- Hf-Pd-Au compound HfPd2Au (space group P4/mmm), (110) face, 4.8 Å thick film: BLYP (remark: doubtful) average DOS within approximately ±0.2 eV of the Fermi level 0.455 states/eV per atom
- Hf-Co-Zn compound Hf3Co2Zn3 (space group P-62m): DFT (PBEsol) average DOS within approximately ±0.2 eV of the Fermi level 0.658 states/eV per atom, Hill shear modulus 49.59 GPa, isotropic Young's modulus in the Voigt–Reuss–Hill (VRH) scheme 132.9 GPa, C11 196.1 GPa, C12 98.99 GPa, C13 120.4 GPa
- Zr4CN3 (10-10) (space group P-3m1), 13.8 Å thick film: HSE12 average DOS within approximately ±0.2 eV of the Fermi level 0.188 states/eV per atom
- Fe2Ni5 (space group C2/c), (001) surface, 12.7 Å film: DFT (LDA) average DOS within approximately ±0.2 eV of the Fermi level 1.130 states/eV per atom, spin polarisation in the vicinity of the Fermi level -70.01 %, maximum atom-resolved spin moment 3.097 Bohr magnetons
- Mg-Pd-Sn compound Mg2Pd4Sn3, (001) film, t_film ≈ 9 Å, surface ∥ parent {0001}_hex: DFT (LDA) average DOS within approximately ±0.2 eV of the Fermi level 0.660 states/eV per atom
- MgTi2C (magnesium titanium carbide) (space group P63/mmc), (10-10) face, 13.3 Å thick film: AM05 average DOS within approximately ±0.2 eV of the Fermi level 0.769 states/eV per atom
- Co-Ni compound Co4Ni3 (space group Immm), (100) face, 6.1 Å thick film: DFT (PBEsol) average DOS within approximately ±0.2 eV of the Fermi level 1.142 states/eV per atom, spin polarisation in the vicinity of the Fermi level -66.34 %, maximum atom-resolved spin moment 1.908 Bohr magnetons
- RbPdF6 (rubidium palladium fluoride) (space group R-3m), (11-20) face, 7.7 Å thick film: HSE03 (remark: doubtful: the cells may be in different spin or electronic states, so their differences needn't come from the stated change) average DOS within approximately ±0.2 eV of the Fermi level 0.558 states/eV per atom
- Co-Pd-Ni compound CoPdNi (space group C2/m): DFT (PBEsol) average DOS within approximately ±0.2 eV of the Fermi level 0.938 states/eV per atom, spin polarisation in the vicinity of the Fermi level -69.61 %, maximum atom-resolved spin moment 1.887 Bohr magnetons
- La3Ni2Ge2 (lanthanum nickel germanide) (space group Immm), (010) face, 8.6 Å thick film: N12 average DOS within approximately ±0.2 eV of the Fermi level 0.817 states/eV per atom
- MoNiB2 (molybdenum nickel boride) (space group P21/m), (010) face, 7.6 Å thick film: hybrid DFT (HSE06) average DOS within approximately ±0.2 eV of the Fermi level 0.270 states/eV per atom
- Hf2C (hafnium carbide) (space group R-3m), (11-20) face, 4.9 Å thick film: DFT (PBEsol) (remark: doubtful: the average over energy may be far from the value at the Fermi level itself, and can even change the other way) average DOS within approximately ±0.2 eV of the Fermi level 0.914 states/eV per atom
- B2 RhGa (110) (space group Pm-3m), 10.6 Å thick film: DFT (PBEsol) average DOS within approximately ±0.2 eV of the Fermi level 0.368 states/eV per atom
- SrZn2GeSi (space group I4mm): DFT (r2SCAN) average DOS within approximately ±0.2 eV of the Fermi level 0.167 states/eV per atom
- Mg-Y-Cu compound Mg3Y2Cu (space group P63/mmc), (10-10) face, 15.2 Å thick film: DFT (r2SCAN) average DOS within approximately ±0.2 eV of the Fermi level 0.838 states/eV per atom
- Zr-Pt-Zn compound Zr4PtZn (space group C2/m): DFT (r2SCAN) average DOS within approximately ±0.2 eV of the Fermi level 0.649 states/eV per atom
- Ag-Cu compound Ag2Cu3 (space group I4/mmm), (001) face, 8.7 Å thick film: hybrid DFT (HSE06) average DOS within approximately ±0.2 eV of the Fermi level 0.239 states/eV per atom
- Ti5S4 (space group I4/m), (110) surface, 19.7 Å film: DFT (r2SCAN) average DOS within approximately ±0.2 eV of the Fermi level 0.695 states/eV per atom
- Rb2TcBr2I4 (space group C2/m): r2SCAN+SOC average DOS within approximately ±0.2 eV of the Fermi level 1.174 states/eV per atom
- Rh-Pt compound Rh2Pt (space group I4/mmm): WC average DOS within approximately ±0.2 eV of the Fermi level 1.583 states/eV per atom, average electron speed at the Fermi level 4.234 10⁵ m/s
- Hf-Co-Al compound HfCo2Al5 (space group I4/mmm), (100) face, 5.9 Å thick film: DFT (r2SCAN) average DOS within approximately ±0.2 eV of the Fermi level 0.860 states/eV per atom
- W-Co compound W2Co (space group I4/mcm): OFR2 average DOS within approximately ±0.2 eV of the Fermi level 0.853 states/eV per atom
- PdAu2Zn6 (space group C2/m), (001) surface, 7.8 Å film: DFT (PBEsol) average DOS within approximately ±0.2 eV of the Fermi level 0.301 states/eV per atom
- Ti-Ta-Pt-Al compound TiTaPtAl3 (space group Amm2): TASK average DOS within approximately ±0.2 eV of the Fermi level 0.384 states/eV per atom